Simulation summary

Sb4Se3S3 (Pmc21), (011) surface, ending in S over S and, on the other side, ending in S over Se by r²SCAN+rVV10 -> mean surface energy γ 0.30 J m⁻², tensile surface stress averaged over both faces and all in-plane directions 0.2 N/m
LuCu$_{2}$Si$_{2}$ (I4/mmm), (101) surface plane, outermost layer Cu, subsurface Si and, on the other side, outermost layer Lu, subsurface Cu by r²SCAN -> mean surface energy γ 1.81 J m⁻², tensile surface stress averaged over both faces and all in-plane directions 0.7 N/m